Simulation summary

| crystal | symmetry | system | method | remark | defect formation energy [eV] |
|---|---|---|---|---|---|
| Cl2I4Rb2Th | No. 12 | neutral I antisite on the Cl site, 36-atom cell, chemical potentials of the pure elements | HSE06 | - | 1.1 |
| ordered Mg0.25Cd0.5Zn0.25O | No. 10 | neutral Cd antisite on the Mg site, 32-atom cell, chemical potentials of the pure elements | HSE06 | doubtful: it includes the strain energy of another functional's geometry | 3.6 |
| Zr2VAl3 | R-3m | neutral Al-on-Zr antisite, 24-atom cell, from the pure elements | LDA | doubtful: it includes the strain energy of another functional's geometry | 0.9 |
| Al3GaN3P | No. 38 | neutral Al antisite on the Ga site, 64-atom cell, chemical potentials of the pure elements | MACE-MPA-0 (machine-learned potential) | - | -1.3 |
| 2H-tin disulfide | No. 164 | neutral vacant Sn site, supercell size: 27 atoms, chemical potential limit: Sn-rich | MACE-MPA-0+D3(BJ) (machine-learned potential) | - | 5.6 |
| ordered Cd0.4Hg0.6Se0.4Te0.6 | No. 8 | neutral Se antisite on the Te site (next to 1 Cd and 3 Hg), 30-atom cell, chemical potentials of the pure elements | r2SCAN | - | -0.2 |
| YPo | Fm-3m | neutral Y-on-Po antisite, 32-atom cell, Y-rich | vdW-DF2 | doubtful: it includes the strain energy of another functional's geometry | 1.9 |
| CdMgO7Zn5 | No. 160 | neutral Cu interstitial defect, 42-atom cell, chemical potentials of the pure elements | PBEsol | - | 2.1 |
| KO6RuTe | No. 149 | neutral vacant O site, 27-atom cell, chemical potentials of the pure elements | r2SCAN | not the ground state | 2.3 |
| MoVSe4 | Pmma | neutral Mo vacancy, 24-atom cell, from the pure elements | PET-OMat-S (machine-learned potential) | doubtful: it includes the strain energy of another functional's geometry | 4.0 |
| HfTe5 | - | neutral Hf-on-Te antisite (site 5 of 5) in a sheet, 30-atom cell, Hf-rich | r2SCAN | doubtful: a label or description may not fit the structure that was computed | -1.5 |
| In5NP2As2 | Cm | neutral In vacancy (site 3 of 5), 30-atom cell, from the pure elements | PET-OMat-S (machine-learned potential) | - | 2.3 |
| HfPbSe4Tl2 | No. 15 | neutral vacant Hf site, 32-atom cell, chemical potentials of the pure elements | PBEsol | - | 6.0 |
| AuPt12Sb3 | No. 123 | neutral interstitial Sb, 32-atom cell, chemical potentials of the pure elements | PET-OMAD-S (machine-learned potential) | doubtful: the cell's symmetry or starting geometry may have kept it from a lower structure | 6.3 |
| CaLa4Te5 | No. 139 | neutral vacant La site (site 1 of 2), 50-atom cell, chemical potentials of the pure elements | LDA | doubtful: it includes the strain energy of another functional's geometry | 1.8 |
| CNbSnV | No. 164 | neutral vacant C site (next to 6 V), 32-atom cell, chemical potentials of the pure elements | AM05 | doubtful: it includes the strain energy of another functional's geometry | 2.3 |
| Pt2Sn2Zn3 | No. 194 | neutral Pt antisite on the Zn site (9-fold site), 42-atom cell, chemical potentials of the pure elements | r2SCAN+SOC | doubtful: it includes the strain energy of another functional's geometry | 0.5 |
| As2BaFeMn | No. 119 | neutral vacant Fe site, 25-atom cell, chemical potentials of the pure elements | PBEsol | doubtful | 0.6 |
| YWN3 | Pmc21 | neutral N interstitial, 30-atom cell, from the pure elements | HSE06 | doubtful: it includes the strain energy of another functional's geometry | 3.0 |
| AgPtRu2 | No. 8 | neutral Pt antisite on the Ag site, 36-atom cell, chemical potentials of the pure elements | r2SCAN | - | -0.3 |
| ordered W0.75Mo0.25S0.25Se1.75 | No. 8 | neutral Mo antisite on the W site (next to 6 Se), 24-atom cell, chemical potentials of the pure elements | HSE06+D3(BJ) | doubtful: it includes the strain energy of another functional's geometry | -0.4 |
| Ga7AlN6P2 | Cm | neutral N vacancy (site 2 of 6), 32-atom cell, from the pure elements | PET-OMat-S (machine-learned potential) | - | 3.4 |
| InAl2As3 | P1 | neutral Al-on-In antisite (site 2 of 2), 24-atom cell, from the pure elements | TPSS | doubtful: it includes the strain energy of another functional's geometry | -0.7 |
| Al7P5As2 | R3m | neutral Al interstitial, 56-atom cell, from the pure elements | MS0 | doubtful: it includes the strain energy of another functional's geometry | 4.7 |